Computed values

When AlGa2NAs2 (Imm2) is calculated with PET-OMat-S (machine-learned potential), the shear modulus (Hill average) is 49.70 GPa, the Young's modulus (Hill average) is 124.5 GPa, the Poisson's ratio (Hill average) is 0.252, the Vickers hardness (empirical estimate) is 7.505 GPa, the longitudinal speed of sound in a polycrystal is 5.538 km/s and the transverse speed of sound in a polycrystal is 3.188 km/s.
When β-gallium(II) sulfide (P63/mmc) is calculated with LDA, the shear modulus (Hill average) is 23.87 GPa, the Young's modulus (Hill average) is 59.12 GPa, the energy relative to the R-3m structure is -5.76 meV/atom and the Poisson's ratio (Hill average) is 0.238.
When C5SiN8 (R-3m) is calculated with MACE-MPA-0+D3(BJ) (machine-learned potential), the shear modulus (Hill average) is 149.5 GPa, the Young's modulus (Hill average) is 385.8 GPa, the elastic constant C11 is 662.1 GPa, the elastic constant C12 is 379.9 GPa, the elastic constant C13 is 67.51 GPa and the elastic constant C33 is 518.2 GPa.
We ran PBEsol on TeMoO6 (P4mm) and found that its shear modulus (Hill average) is 109.8 GPa, its Young's modulus (Hill average) is 273.9 GPa, its elastic constant C11 is 347.3 GPa, its elastic constant C12 is 203.2 GPa, its elastic constant C13 is 42.87 GPa and its elastic constant C33 is 369.4 GPa.
We ran MACE-MPA-0 (machine-learned potential) on PbSi2C3 (P3m1) and found that its shear modulus (Hill average) is 89.32 GPa, its Young's modulus (Hill average) is 232.1 GPa, its elastic constant C11 is 322.2 GPa, its elastic constant C12 is 90.84 GPa, its elastic constant C13 is 133.7 GPa and its elastic constant C33 is 393.5 GPa.
When CoCu (C2/m) (C2/m order) is calculated with PET-OMat-S (machine-learned potential), the shear modulus (Hill average) is 68.09 GPa, the Young's modulus (Hill average) is 179.8 GPa, the highest zone-centre vibration of the computed cell is 272.7 cm⁻¹, the energy relative to the Cm order is -0.015 meV/atom, the Poisson's ratio (Hill average) is 0.320 and the longitudinal speed of sound in a polycrystal is 5.358 km/s.
We ran PBEsol on Ti2WHfO8 (Cmmm) (remark: doubtful) and found that its shear modulus (Hill average) is 98.99 GPa, its Young's modulus (Hill average) is 259.3 GPa, its Poisson's ratio (Hill average) is 0.310, its longitudinal speed of sound in a polycrystal is 7.009 km/s, its transverse speed of sound in a polycrystal is 3.680 km/s and its elastic Debye temperature is 549.4 K.
When ordered ZnS0.25Se0.5Te0.25 (Aem2) is calculated with PET-OMat-S (machine-learned potential), the shear modulus (Hill average) is 26.75 GPa, the Young's modulus (Hill average) is 68.86 GPa, the highest zone-centre vibration of the computed cell is 271.3 cm⁻¹ and the energy relative to the I-4 order is 1.107 meV/atom.
When ordered ZnSn0.5Ge0.5O3 (R3) is calculated with rigid-ion Morse (force field), the shear modulus (Hill average) is 108.8 GPa, the Young's modulus (Hill average) is 278.4 GPa, the elastic constant C11 is 362.1 GPa, the elastic constant C12 is 133.1 GPa, the elastic constant C13 is 133.6 GPa and the elastic constant C33 is 363.9 GPa.
When ordered Ga0.5In0.5N (R-3m) is calculated with PBE, the shear modulus (Hill average) is 56.64 GPa, the Young's modulus (Hill average) is 153.7 GPa, the elastic constant C11 is 272.3 GPa, the elastic constant C12 is 178.4 GPa and the elastic constant C13 is 80.96 GPa.
We ran PET-OMat-S (machine-learned potential) on FePt3B4 (Pm) and found that its shear modulus (Hill average) is 52.35 GPa and its Young's modulus (Hill average) is 146.5 GPa.
When Sn2GeS3 (P-3m1) is calculated with PBEsol, the shear modulus (Hill average) is 38.28 GPa, the Young's modulus (Hill average) is 95.89 GPa, the elastic constant C11 is 112.2 GPa, the elastic constant C12 is 30.34 GPa, the elastic constant C13 is 49.68 GPa and the elastic constant C33 is 97.01 GPa.